Computed values

- tetragonal Pt4BaB4 [I4/m], C(B), 1 of 12 replaced: HLE17 DOS within ~0.4 eV of E_F 0.278 states/eV per atom
- hexagonal PdMn3Nb2 [P6_3/mmc], Pt(Pd), 1 of 6 replaced: rVV10 DOS within ~0.4 eV of E_F 1.009 states/eV per atom
- trigonal VMo3S3Se5 [P3m1], Al(Mo) (site 1 of 3), 1 of 9 replaced: r2SCAN+rVV10 DOS within ~0.4 eV of E_F 0.266 states/eV per atom, spin polarisation in the vicinity of the Fermi level -10.30 %, net spin magnetic moment per cell 5.559 μB, maximum local spin moment 1.077 μB
- orthorhombic In3NAsSb [Imm2], Al(In) (site 1 of 3), 1 of 15 replaced: HSE06 DOS within ~0.4 eV of E_F 0.119 states/eV per atom
- rhombohedral ZrScPSe [R3m], neutral Se(i), simulation box of 52 atoms: PBEsol DOS within ~0.4 eV of E_F 0.359 states/eV per atom
- cubic TlLi3 [Fm-3m], Ge(Tl), 1 of 8 replaced: PBEsol DOS within ~0.4 eV of E_F 0.372 states/eV per atom
- triclinic WNbS4 [P1], neutral W(Nb), simulation box of 36 atoms: r²SCAN DOS within ~0.4 eV of E_F 0.357 states/eV per atom
- monoclinic Al8Fe4Zr [C2/m]: HSE06 DOS within ~0.4 eV of E_F 0.326 states/eV per atom, spin polarisation in the vicinity of the Fermi level -21.02 %, maximum local spin moment 2.479 μB
- orthorhombic Ba2As [Pnma]: r²SCAN DOS within ~0.4 eV of E_F 0.665 states/eV per atom
- Mo2Ga2C [P63/mmc], O substituting for C, 25% O: r2SCAN+SOC (remark: doubtful: the cells may differ in a second way, such as a distortion that only some of them made, so their differences needn't come from the stated change) DOS within ~0.4 eV of E_F 0.450 states/eV per atom
- tetragonal W5V4 [I4/mmm]: r²SCAN DOS within ~0.4 eV of E_F 0.774 states/eV per atom
- SnGeSi3 [C2/m]: AM05 DOS within ~0.4 eV of E_F 0.086 states/eV per atom
- ZrTe2 [P63mc]: TASK DOS within ~0.4 eV of E_F 0.170 states/eV per atom
- monoclinic Al4Mo [Cm], Sn(Mo) (10-fold site), 1 of 6 replaced: BEEF-vdW DOS within ~0.4 eV of E_F 0.270 states/eV per atom
- NbMoSe3Te [P-3m1], Sb substituting for Te, 1 in 6: HISS DOS within ~0.4 eV of E_F 0.316 states/eV per atom
- trigonal ordered HfSe1.25Te0.75 [P3m1], S(Se) (site 3 of 5), 1 of 15 replaced: OFR2 (remark: doubtful: the average over energy may be far from the value at the Fermi level itself, and can even change the other way) DOS within ~0.4 eV of E_F 0.199 states/eV per atom
- Hf4TaSe10 [P-1], Nb substituting for Hf (site 1 of 2), 1 in 8: r2SCAN+SOC DOS within ~0.4 eV of E_F 0.323 states/eV per atom
- rhombohedral Al4RhYGe2 [R-3m], neutral Va(Ge), simulation box of 32 atoms: LDA DOS within ~0.4 eV of E_F 0.310 states/eV per atom
- cubic CuBaSi [P2_13], Sr(Ba), 1 of 8 replaced: PBEsol DOS within ~0.4 eV of E_F 0.549 states/eV per atom
- monoclinic GaInMg5Ca [C2/c]: PBEsol DOS within ~0.4 eV of E_F 0.350 states/eV per atom
- tetragonal ordered MgGa4.5Al0.5 [P4/mmm]: r²SCAN DOS within ~0.4 eV of E_F 0.357 states/eV per atom
- hexagonal Ru2ZrBa3O9 [P6_3/mmc]: HSE06 (remark: doubtful: the run may have ended in a false, metastable or unconverged electronic or spin state) DOS within ~0.4 eV of E_F 0.327 states/eV per atom
- tetragonal AgNiPd6 [P4/mmm], neutral Pd(Ag), simulation box of 32 atoms: PBEsol DOS within ~0.4 eV of E_F 1.419 states/eV per atom, spin polarisation in the vicinity of the Fermi level -29.00 %, net spin magnetic moment per cell 8.11 μB, maximum local spin moment 0.896 μB
- tetragonal La8Ge5Sb [I-4], neutral Va(Ge) (site 2 of 2), simulation box of 28 atoms: r²SCAN DOS within ~0.4 eV of E_F 0.776 states/eV per atom
- Sr5Tl3 [Fmmm], Cd substituting for Tl (10-fold site), 1 in 12: HSE06 DOS within ~0.4 eV of E_F 0.864 states/eV per atom
- triclinic Ga4Zn4AuMg23 [P1]: LDA DOS within ~0.4 eV of E_F 0.384 states/eV per atom
- tetragonal Co2YSiP [I4mm], S(P), 1 of 5 replaced: PBEsol DOS within ~0.4 eV of E_F 0.645 states/eV per atom, spin polarisation in the vicinity of the Fermi level 12.68 %, net spin magnetic moment per cell 3.617 μB, maximum local spin moment 0.415 μB
- enargite-type Cu3SbS4, Bi(Cu) (site 1 of 2), 1 of 12 replaced: HSE06 DOS within ~0.4 eV of E_F 0.007 states/eV per atom
- Nb2In5 [P4/mbm]: PBEsol DOS within ~0.4 eV of E_F 0.438 states/eV per atom, G_Hill 63.15 GPa, aggregate Young's modulus Y (VRH) 157.4 GPa, elastic tensor component C11 175.3 GPa, elastic tensor component C12 64.49 GPa, elastic tensor component C13 55.64 GPa
- tetragonal ordered V2Se0.75S0.25 [I4mm]: rev-vdW-DF2 DOS within ~0.4 eV of E_F 0.792 states/eV per atom, formation energy referenced to the P4/nmm phases of V2Se and V2S 0.098 meV/atom
- tetragonal AuRu2Nb2 [P4/mbm]: HSE06 DOS within ~0.4 eV of E_F 0.440 states/eV per atom
- rhombohedral ordered Sn0.125Ge0.75Si0.125 [R3m], neutral Va(Si), simulation box of 32 atoms: r²SCAN DOS within ~0.4 eV of E_F 0.133 states/eV per atom